Computed values

monoclinic hafnium(IV) oxide, W substituting for Hf next to Lu substituting for Hf, charge -1, spin 1, about C1 symmetry, nucleus: W with 7 O at 1.99 to 2.19 Å, part of the defect and with the most spin by HSE06 → net spin on the atom (in its Voronoi cell) 1.508 electrons, net s spin on the atom (in its PAW sphere) 0.071 electrons, net p spin on the atom (in its PAW sphere) 0.006 electrons, net d spin on the atom (in its PAW sphere) 1.433 electrons, net f spin on the atom (in its PAW sphere) 0.001 electrons